Li2HgSiTe4 (I-42m)
functional: DFT (r2SCAN)
bulk modulus K: 29 GPa

β-Li3N, biaxially strained by +2.25% in the (10-10) plane, cell otherwise fixed
functional: HSE06@PBE
calculated band gap: 2.27 eV
experiment: unstrained Li3N (P6/mmm): band gap 2.2 eV (300 K)